First-principles data

LiSb<sub>3</sub>O<sub>4</sub>I<sub>2</sub>(001) (space group No. 38) was studied in r2SCAN+rVV10, where its surface energy equals 0.36 J m-2. In<sub>3</sub>VO<sub>6</sub>(11-23) (space group No. 148) was studied in r2SCAN+U (remark: may be polar), where its surface energy equals 1.24 J m-2. Within r2SCAN+rVV10, Cs<sub>6</sub>MgO<sub>4</sub>(21-30) (space group No. 186) (remark: perhaps lowered by a distortion) is found to have a surface energy of 0.19 J m-2. Within r2SCAN+rVV10, the (11-2) surface of C6O2F4 (space group P21/c) is found to have a surface energy of 0.19 J m-2. Within r²SCAN, the (010) surface of Li2AgF4 (space group P21/c) is found to have a surface energy of 0.32 J m-2. C40 NbSi<sub>2</sub>(21-31) (space group No. 180) was studied in r²SCAN, where its surface energy equals 2.18 J m-2. ScCd<sub>3</sub>(11-20) (space group No. 194) was studied in r2SCAN+rVV10 (remark: perhaps lowered by a distortion), where its surface energy equals 1.13 J m-2. Within r²SCAN, BaCa<sub>2</sub>RuO<sub>5</sub>(013) (space group No. 71) is found to have a surface energy of 1.20 J m-2. Within r²SCAN, Nb<sub>4</sub>Re(0001) (space group No. 166) is found to have a surface energy of 2.69 J m-2. ZrCoBi(100) (space group No. 216) (no spin) was studied in r²SCAN (remark: may be polar), where its surface energy equals 1.88 J m-2. AgAsO<sub>3</sub>(11-23) (space group No. 148) was studied in r²SCAN, where its surface energy equals 0.53 J m-2. W<sub>5</sub>N<sub>6</sub>(10-12) (space group No. 193) was studied in r²SCAN, where its surface energy equals 2.80 J m-2.